Computed values

MACE-MPA-0 (machine-learned potential) predicts that Mn$_2$PdZr$_3$ (P4/mmm) has an elastic constant C$_{44}$ of 40.05 GPa, a Poisson's ratio (Voigt–Reuss–Hill average) of 0.339, a v$_L$ (polycrystal) of 4.717 km s⁻¹, a transverse wave speed c$_T$ in a polycrystalline solid of 2.330 km s⁻¹ and a θ$_D$ from the mean sound velocity of 301.6 K.
PET-OMat-S (machine-learned potential) predicts that FeGaMn$_2$N (P4/mmm) (remark: doubtful: it relaxed to a cell whose proportions differ from the given one's by over 8%) has an elastic constant C$_{44}$ of 64.45 GPa, a Poisson's ratio (Voigt–Reuss–Hill average) of 0.257, a v$_L$ (polycrystal) of 5.129 km s⁻¹, a transverse wave speed c$_T$ in a polycrystalline solid of 2.935 km s⁻¹ and a θ$_D$ from the mean sound velocity of 439.0 K.